Formula  Symmetry  Case  Method  Remark  Result
4H-silicon carbide  -  Cl_{C}–Mg_{Si}, lowest-energy structure taken separately for each charge  DD-r2SCAN  not checked against measurements  algebraically smallest eigenvalue of P_ij, the elastic dipole tensor, in the -1 charge state with E_F at the valence-band edge (positive if the crystal expands) 19.5 eV; middle of the three eigenvalues of the elastic dipole P, charge state q = -1, Fermi level pinned at the VBM, P > 0 for expansion 28.0 eV; P_max(q = -1, E_F = E_VBM), largest eigenvalue of the elastic dipole tensor (positive = expansion) 30.9 eV
alpha-alumina  -  C_{O}–Zr_{Al}, lowest-energy structure taken separately for each charge  DD-r2SCAN  not checked against measurements  algebraically smallest eigenvalue of P_ij, the elastic dipole tensor, in the +1 charge state with E_F at the valence-band edge (positive if the crystal expands) 18.8 eV; middle of the three eigenvalues of the elastic dipole P, charge state q = +1, Fermi level pinned at the VBM, P > 0 for expansion 24.4 eV; P_max(q = +1, E_F = E_VBM), largest eigenvalue of the elastic dipole tensor (positive = expansion) 35.2 eV
cubic yttrium oxide  -  Sb_{Y}, lowest-energy structure taken separately for each charge  r²SCAN  not checked against measurements  algebraically smallest eigenvalue of P_ij, the elastic dipole tensor, in the -2 charge state with E_F at the valence-band edge (positive if the crystal expands) 10.5 eV; middle of the three eigenvalues of the elastic dipole P, charge state q = -2, Fermi level pinned at the VBM, P > 0 for expansion 14.5 eV; P_max(q = -2, E_F = E_VBM), largest eigenvalue of the elastic dipole tensor (positive = expansion) 15.0 eV
α-quartz germanium dioxide  P3121, trigonal  S_{i}, minimum-energy geometry along the jump path  HSE06  a rival form or path lies close; not checked against measurements  algebraically smallest eigenvalue of P_ij, the elastic dipole tensor, in the +2 charge state with E_F at the valence-band edge (positive if the crystal expands) -0.4 eV; middle of the three eigenvalues of the elastic dipole P, charge state q = +2, Fermi level pinned at the VBM, P > 0 for expansion 2.9 eV; P_max(q = +2, E_F = E_VBM), largest eigenvalue of the elastic dipole tensor (positive = expansion) 11.2 eV
rutile tin dioxide  P42/mnm, tetragonal  In_{Sn}–Sb_{Sn}, lowest-energy structure taken separately for each charge  DD-r2SCAN  the supercell may bias an open shell's anisotropy; not checked against measurements  algebraically smallest eigenvalue of P_ij, the elastic dipole tensor, in the +1 charge state with E_F at the valence-band edge (positive if the crystal expands) -2.7 eV; middle of the three eigenvalues of the elastic dipole P, charge state q = +1, Fermi level pinned at the VBM, P > 0 for expansion 4.3 eV; P_max(q = +1, E_F = E_VBM), largest eigenvalue of the elastic dipole tensor (positive = expansion) 8.4 eV
silicon  -  Al_{Si}–Se_{Si}, lowest-energy structure taken separately for each charge  DD-r2SCAN  -  algebraically smallest eigenvalue of P_ij, the elastic dipole tensor, in the +1 charge state with E_F at the valence-band edge (positive if the crystal expands) 4.9 eV; middle of the three eigenvalues of the elastic dipole P, charge state q = +1, Fermi level pinned at the VBM, P > 0 for expansion 6.1 eV; P_max(q = +1, E_F = E_VBM), largest eigenvalue of the elastic dipole tensor (positive = expansion) 6.1 eV
HfO2  Pca21  Si on Hf's site next to Ti on Hf's site, in its lowest form at each charge  HSE06  the supercell may bias an open shell's anisotropy; not checked against measurements  algebraically smallest eigenvalue of P_ij, the elastic dipole tensor, in the -1 charge state with E_F at the valence-band edge (positive if the crystal expands) -15.3 eV; middle of the three eigenvalues of the elastic dipole P, charge state q = -1, Fermi level pinned at the VBM, P > 0 for expansion -10.1 eV; P_max(q = -1, E_F = E_VBM), largest eigenvalue of the elastic dipole tensor (positive = expansion) 5.3 eV
alpha-quartz silica  -  Ga_{Si}–K_{i}, lowest-energy structure taken separately for each charge  r²SCAN  depends on the cell's size; not checked against measurements  lowest principal value of the force dipole tensor at defect charge q = 0 (positive when it dilates the crystal) 7.1 eV; second-largest principal component of the elastic dipole tensor for charge state 0 (positive if the defect expands the lattice) 9.0 eV; maximum eigenvalue of the elastic dipole tensor P_ij for q = 0 (positive = expansive) 15.7 eV
magnesium oxide  -  Ti_{Mg}–Va_{Mg}, lowest-energy structure taken separately for each charge  DD-r2SCAN  not checked against measurements  lowest principal value of the force dipole tensor at defect charge q = 0 (positive when it dilates the crystal) -0.4 eV; second-largest principal component of the elastic dipole tensor for charge state 0 (positive if the defect expands the lattice) 1.2 eV; maximum eigenvalue of the elastic dipole tensor P_ij for q = 0 (positive = expansive) 2.5 eV
aluminum arsenide  -  Si_{Al}–Si_{Al}, lowest-energy structure taken separately for each charge  DD-r2SCAN  not checked against measurements  lowest principal value of the force dipole tensor at defect charge q = 0 (positive when it dilates the crystal) -4.9 eV; second-largest principal component of the elastic dipole tensor for charge state 0 (positive if the defect expands the lattice) -4.8 eV; maximum eigenvalue of the elastic dipole tensor P_ij for q = 0 (positive = expansive) 1.9 eV
cubic carbon  Fd-3m, cubic  S_{C}–S_{C}, lowest-energy structure taken separately for each charge  HSE06  -  algebraically smallest eigenvalue of P_ij, the elastic dipole tensor, in the +1 charge state with E_F at the valence-band edge (positive if the crystal expands) 28.8 eV; middle of the three eigenvalues of the elastic dipole P, charge state q = +1, Fermi level pinned at the VBM, P > 0 for expansion 31.7 eV; P_max(q = +1, E_F = E_VBM), largest eigenvalue of the elastic dipole tensor (positive = expansion) 73.2 eV
hafnon (hafnium silicate)  -  Fe_{i}, minimum-energy geometry along the jump path  r²SCAN  the supercell may bias an open shell's anisotropy; not checked against measurements  algebraically smallest eigenvalue of P_ij, the elastic dipole tensor, in the +3 charge state with E_F at the valence-band edge (positive if the crystal expands) 13.1 eV; middle of the three eigenvalues of the elastic dipole P, charge state q = +3, Fermi level pinned at the VBM, P > 0 for expansion 13.6 eV; P_max(q = +3, E_F = E_VBM), largest eigenvalue of the elastic dipole tensor (positive = expansion) 23.8 eV
gallium arsenide  -  Ir_{Ga}, lowest-energy structure taken separately for each charge  r²SCAN  -  algebraically smallest eigenvalue of P_ij, the elastic dipole tensor, in the +1 charge state with E_F at the valence-band edge (positive if the crystal expands) -2.8 eV; middle of the three eigenvalues of the elastic dipole P, charge state q = +1, Fermi level pinned at the VBM, P > 0 for expansion -2.4 eV; P_max(q = +1, E_F = E_VBM), largest eigenvalue of the elastic dipole tensor (positive = expansion) 3.4 eV